V3IBr7 (space group Cm, No. 8)
functional: r2SCAN+U+rVV10
in-plane conduction-band effective mass: 4.3 m₀
DOS effective mass md* of the conduction band: 8.9 m₀
effective DOS Nc (T = 300 K): 6.7e+20 per cm³
energy distance to the next-lowest conduction band with the same spin orientation: 0.04 eV
ΔE from CBM to opposite-spin CBM: 1.66 eV
mh*: 9.3 m₀

Sr4As2O (space group P21/m, No. 11)
functional: r2SCAN+rVV10
formation energy per atom: -1.76 eV per atom

Sr3Sn2Ge2 (space group Immm)
functional: r²SCAN
principal component of the electric field gradient at the tin site: -19.0 ×10²¹ V/m²
EFG asymmetry parameter η at the Sn site: 0.17
principal component of the electric field gradient at the germanium site: -10.7 ×10²¹ V/m²
EFG asymmetry parameter η at the Ge site: 0.02
abs(CQ) for Ge: 50.7 MHz
highest Ge NQR frequency: 8.45 MHz

Cs2CaNiCl6 (space group R-3m, No. 166)
functional: r2SCAN+U+rVV10
formation energy per atom: -2.09 eV per atom